Ni2Se3 (R-3, rhombohedral) by r2SCAN -> density of states within about 0.4 eV of the Fermi level 0.557 states/eV per atom
Sr3CaS4 (P4/mmm), (110) surface, 14.7 Å film by HSE06 -> electron affinity 1.7 eV
Mg3Y3Ir2Au (10-10) (P-62m, hexagonal), d_slab = 19.1 Å by PBEsol -> surface energy 1.3 J/m2
MnAlB (010) (C2/m, monoclinic), d_slab = 4.4 Å by r2SCAN -> mean distance to the nearest neighbour 1.968 Å, distance between the film's outermost nuclei 3.216 Å, shortest distance between two atoms 1.607 Å
MnSb2S4 (P-1, triclinic), bromine on the sulfur site (site 2 of 4), 1 out of 16 by r2SCAN (remark: not the ground state; doubtful: it includes the strain energy of another functional's geometry) -> substitution energy 0.7 eV
gamma-manganese dioxide (001) (C2/m, monoclinic), d_slab = 15.0 Å by SevenNet-0 (machine-learned potential) (remark: not the ground state) -> surface energy 0.5 J/m2
Tl2CdMnF6 (Fm-3m, cubic), neutral antisite manganese on the thallium sublattice, periodic cell with 30 atoms by HSE06 (remark: doubtful: the moment doesn't fit the electron count, so bands are partly filled on this k-mesh) -> theoretical widest gap near the Fermi level 2.606 eV, theoretical gap between filled and empty levels 0.000 eV, net spin moment of the cell 19.25 μB, largest spin moment on one atom 4.646 μB
MgAlGaO4 (Imma, orthorhombic) by SevenNet-l3i5 (machine-learned potential) -> energy of formation -2.5 eV/atom